ωB97M-V/C-PCM//B3LYP-D4 predicts that Si–N bond cleavage by aqueous OH⁻ in the silicon nitride cluster model Si(OH)3-NH2 (1 further explicit water, etchant at 1 mol/L, associative path) (remark: this method missed its lab check; in ωB97M-V/SMD it lies below a neighboring minimum, so is no barrier from that side; with so few waters the separated reactants lie too high, so the etchant seems too reactive) has a Gibbs energy of the third transition state relative to the separated reactants (H transfer, 25 °C) of -12.7 kJ/mol and a Gibbs energy of the fourth transition state relative to the separated reactants (Si-N breaks, 25 °C) of -15.0 kJ/mol. r²SCAN-D4/SMD//B3LYP-D4 predicts that the aqueous cleavage of the Si-N bond of Si(NH2)3-NHSiH3 (a cluster model of silicon nitride) by HO2⁻ (keeping its O-O bond) (3 additional explicit water molecules, 1 M etchant, associative mechanism) (remark: this method missed its lab check; in ωB97M-V/SMD it lies below a neighboring minimum, so is no barrier from that side) has a Gibbs energy of the third transition state relative to the separated reactants (Si-N breaks and H transfer, 25 °C) of 36.2 kJ/mol. LC-ωPBE-D3(BJ)/SMD//B3LYP-D4 predicts that the cleavage of the Si–N bond of the silicon nitride cluster model Si(OH)F2-NHSiH3 by HF in aqueous solution (3 additional explicit water molecules, 1 M etchant, associative mechanism) (remark: this method missed its lab check; no saddle was found, so a constrained structure stands in for it) has a Gibbs energy of the third transition state relative to the separated reactants (Si-N breaks, 25 °C) of 0.9 kJ/mol. r²SCAN-D4/SMD//B3LYP-D4 gives the aqueous oxidation of the Ge-Ge bond of GeF3-GeH3 (a cluster model of germanium) by peracetic acid (3 further explicit waters, etchant at 1 mol/L, multistep oxidation) (remark: this method missed its lab check; no saddle was found, so a constrained structure stands in for it) a Gibbs energy of the third transition state relative to the separated reactants (Ge-O forms, 25 °C) of 23.7 kJ/mol. r²SCAN-D4/SMD//B3LYP-D4 predicts that aqueous-phase Si–O bond scission in the SiO2 cluster model Si(OSiH3)2(OH)-OSiH3 by HF in the presence of HCl (explicit solvation by 3 extra waters, 1 molar etchant in preassociated form, associative channel) (remark: this method missed its lab check; in ωB97M-V/SMD it lies below a neighboring minimum, so is no barrier from that side; a structure keeps a stray imaginary mode) has a Gibbs energy of the third transition state relative to the separated reactants (H transfer, 25 °C) of 39.7 kJ/mol. r²SCAN-D4/SMD//B3LYP-D4 predicts that the aqueous cleavage of the Si-N bond of Si(NH2)2(OH)-NHSiH3 (a cluster model of silicon nitride) by water (helped by NH4⁺) (3 additional explicit water molecules, 1 M etchant, associative mechanism) (remark: this method missed its lab check; in ωB97M-V/SMD it lies below a neighboring minimum, so is no barrier from that side) has a Gibbs energy of the third transition state relative to the separated reactants (H transfer, 25 °C) of -13.2 kJ/mol. PBE0-D3(BJ)/SMD//B3LYP-D4 gives Si–N bond cleavage by aqueous HF2⁻ in the silicon nitride cluster model SiF3-NHSiH3 (no further explicit waters, etchant at 1 mol/L, associative path) (remark: this method missed its lab check; no saddle was found, so a constrained structure stands in for it; with so few waters the separated reactants lie too high, so the etchant seems too reactive) a Gibbs energy of the third transition state relative to the separated reactants (Si-N breaks, 25 °C) of -56.5 kJ/mol. PBE0-D3(BJ)/SMD//B3LYP-D4 predicts that the aqueous cleavage of the Si-H bond of SiH(SiH3)2-H (a cluster model of silicon) by OH⁻ with N(CH3)4⁺ (explicit solvation by 3 extra waters, 1 molar etchant in preassociated form, associative channel) (remark: this method missed its lab check; in ωB97M-V/SMD it lies below a neighboring minimum, so is no barrier from that side) has a Gibbs energy of the third transition state relative to the separated reactants (H transfer, 25 °C) of 45.0 kJ/mol. ωB97M-V/SMD//B3LYP-D4 gives the aqueous cleavage of the Si-O bond of Si(CH=CH2)(OH)2-OSiH3 (a cluster model of a low-k film or a silane's monolayer) by HF with H3O⁺ (3 further explicit waters, etchant at 1 mol/L, its parts already together, associative path) (remark: this method missed its lab check; in ωB97M-V/SMD it lies below a neighboring minimum, so is no barrier from that side) a Gibbs energy of the third transition state relative to the separated reactants (Si-O breaks, 25 °C) of 36.9 kJ/mol. LC-ωPBE-D3(BJ)/SMD//B3LYP-D4 gives the aqueous cleavage of the Si-N bond of Si(OH)3-NHSiH3 (a cluster model of silicon nitride) by NH2O⁻ (3 further explicit waters, etchant at 1 mol/L, associative path) (remark: this method missed its lab check; in ωB97M-V/SMD it lies below a neighboring minimum, so is no barrier from that side) a Gibbs energy of the third transition state relative to the separated reactants (Si-N breaks and H transfer, 25 °C) of 31.5 kJ/mol. ωB97M-V/SMD//B3LYP-D4 gives the aqueous cleavage of the Si-O bond of Si(OSiH3)2Cl-OSiH3 (a cluster model of SiO2) by water (3 further explicit waters, in pure water, associative path) (remark: this method missed its lab check; in ωB97M-V/SMD it lies below a neighboring minimum, so is no barrier from that side) a Gibbs energy of the third transition state relative to the separated reactants (H transfer, 25 °C) of 57.5 kJ/mol. ωB97M-V/C-PCM//B3LYP-D4 gives the aqueous cleavage of the Si-O bond of Si(OH)3-OSiH3 (a cluster model of SiO2) by water (helped by acetic acid) (3 additional explicit water molecules, 1 M etchant, associative mechanism) (remark: this method missed its lab check; in ωB97M-V/SMD it lies below a neighboring minimum, so is no barrier from that side) a Gibbs energy of the third transition state relative to the separated reactants (H transfer, 25 °C) of 76.5 kJ/mol. LC-ωPBE-D3(BJ)/SMD//B3LYP-D4 predicts that the cleavage of the Si–N bond of the silicon nitride cluster model Si(NHSiH3)2F-NHSiH3 by H3PO4 in aqueous solution (3 additional explicit water molecules, 1 M etchant, associative mechanism) (remark: this method missed its lab check) has a Gibbs energy of the third transition state relative to the separated reactants (Si-N breaks, 25 °C) of 12.3 kJ/mol and a Gibbs energy of the product complex relative to the separated reactants (25 °C) of -31.2 kJ/mol. ωB97M-V/SMD//B3LYP-D4 predicts that the aqueous cleavage of the Si-Si bond of SiH2F-SiH3 (a cluster model of silicon) by HF2⁻ (3 further explicit waters, etchant at 1 mol/L, associative path) (remark: this method missed its lab check; in ωB97M-V/SMD it lies below a neighboring minimum, so is no barrier from that side) has a Gibbs energy of the third transition state relative to the separated reactants (Si-F forms and H transfer, 25 °C) of 56.5 kJ/mol and a Gibbs energy of the fourth transition state relative to the separated reactants (2 H transfers, 25 °C) of 34.4 kJ/mol. ωB97M-V/C-PCM//B3LYP-D4 predicts that the aqueous cleavage of the Si-N bond of Si(OH)3-NHSiH3 (a cluster model of silicon nitride) by F⁻ (3 further explicit waters, etchant at 1 mol/L, associative path) (remark: this method missed its lab check; in ωB97M-V/SMD it lies below a neighboring minimum, so is no barrier from that side) has a Gibbs energy of the third transition state relative to the separated reactants (H transfer, 25 °C) of 61.1 kJ/mol. r²SCAN-D4/SMD//B3LYP-D4 gives the aqueous cleavage of the Si-N bond of Si(NH2)2F-NHSiH3 (a cluster model of silicon nitride) by H2O2 (keeping its O-O bond) (3 further explicit waters, etchant at 1 mol/L, associative path) (remark: this method missed its lab check; in ωB97M-V/SMD it lies below a neighboring minimum, so is no barrier from that side) a Gibbs energy of the third transition state relative to the separated reactants (2 H transfers, 25 °C) of 20.3 kJ/mol, a Gibbs energy of the fourth transition state relative to the separated reactants (H transfer, 25 °C) of -28.1 kJ/mol and a Gibbs energy of the sixth transition state relative to the separated reactants (H transfer, 25 °C) of -33.6 kJ/mol. ωB97M-V/SMD//B3LYP-D4 gives the aqueous cleavage of the Ti-N bond of Ti(OH)3-NHTi(OH)3 (a cluster model of the oxidised surface of a nitride of Ti) by H2SO4 (3 further explicit waters, etchant at 1 mol/L, its parts already together, a path on which the metal first binds the new group) (remark: this method missed its lab check; no saddle was found, so a constrained structure stands in for it; includes the metal's uptake of water; the metal may hold too few waters; forms with a further bridge, which can be much lower, were left out) a Gibbs energy of the third transition state relative to the separated reactants (Ti-N breaks, 25 °C) of -55.4 kJ/mol. DLPNO-CCSD(T)/CBS//B3LYP-D4 plus ωB97M-V/SMD solvation predicts that the aqueous cleavage of the Si-N bond of Si(NHSiH3)2(OH)-NHSiH3 (a cluster model of silicon nitride) by OH⁻ (3 further explicit waters, etchant at 1 mol/L, associative path) (remark: this method missed its lab check; in ωB97M-V/SMD it lies below a neighboring minimum, so is no barrier from that side) has a Gibbs energy of the third transition state relative to the separated reactants (Si-N breaks, 25 °C) of 50.7 kJ/mol. PBE0-D3(BJ)/SMD//B3LYP-D4 predicts that Si–N bond cleavage by aqueous OH⁻ in the silicon nitride cluster model Si(NHSiH3)(NH2)2-NH2 (3 additional explicit water molecules, 1 M etchant, associative mechanism) (remark: this method missed its lab check; in ωB97M-V/SMD it lies below a neighboring minimum, so is no barrier from that side) has a Gibbs energy of the third transition state relative to the separated reactants (Si-N breaks, 25 °C) of 23.7 kJ/mol. ωB97M-V/C-PCM//B3LYP-D4 predicts that the aqueous cleavage of the Si-O bond of SiF3-OSO2OH (a cluster model of SiO2 in sulfuric acid) by water (helped by H3PO4) (3 additional explicit water molecules, 1 M etchant, associative mechanism) (remark: this method missed its lab check; in ωB97M-V/SMD it lies below a neighboring minimum, so is no barrier from that side) has a Gibbs energy of the third transition state relative to the separated reactants (H transfer, 25 °C) of -39.4 kJ/mol. ωB97M-V/SMD//B3LYP-D4 predicts that Si-O bond breaking in silicon oxynitride (modeled by the cluster SiF3-OSi(NH2)3) by H2O with assistance from H3PO4 in aqueous solution (3 additional explicit water molecules, 1 M etchant, associative mechanism) (remark: this method missed its lab check; in ωB97M-V/SMD it lies below a neighboring minimum, so is no barrier from that side) has a Gibbs energy of the third transition state relative to the separated reactants (H transfer, 25 °C) of -27.9 kJ/mol and a Gibbs energy of the fourth transition state relative to the separated reactants (H transfer, 25 °C) of 1.0 kJ/mol. ωB97M-V/SMD//B3LYP-D4 gives Si–O bond breaking mediated by two HF in the SiO2 model compound Si(OH)F2-OSiH3 in water (explicit solvation by 3 extra waters, 1 molar etchant in preassociated form, associative channel) (remark: this method missed its lab check; in ωB97M-V/SMD it lies below a neighboring minimum, so is no barrier from that side) a Gibbs energy of the third transition state relative to the separated reactants (4 H transfers, 25 °C) of 28.3 kJ/mol and a Gibbs energy of the fifth transition state relative to the separated reactants (H transfer, 25 °C) of -3.3 kJ/mol. ωB97M-V/SMD//B3LYP-D4 predicts that HF-induced Si–Si bond scission in the silicon model cluster SiH2(OH)–SiH2SiH3 in the aqueous phase (3 additional explicit water molecules, 1 M etchant, associative mechanism) (remark: this method missed its lab check; in ωB97M-V/SMD it lies below a neighboring minimum, so is no barrier from that side) has a Gibbs energy of the third transition state relative to the separated reactants (H transfer, 25 °C) of 54.3 kJ/mol. PBE0-D3(BJ)/SMD//B3LYP-D4 gives the breaking of the Ge-O bond in a cluster model of SiGe oxide, GeF3-OSiH3, on reaction with H3PO4 in the aqueous phase (3 additional explicit water molecules, 1 M etchant, associative mechanism) (remark: this method missed its lab check; in ωB97M-V/SMD it lies below a neighboring minimum, so is no barrier from that side) a Gibbs energy of the third transition state relative to the separated reactants (H transfer, 25 °C) of -39.9 kJ/mol.